Ru₃Co₃Ni₂ (Immm), fixed Fe₃Co₃Ni₂ cell | HSE06 | net magnetization: 1.73 μB per atom
Ru₄Co (Immm) | vdW-DF-cx | density of states within about 0.2 eV of the Fermi energy: 1.138 states/eV per atom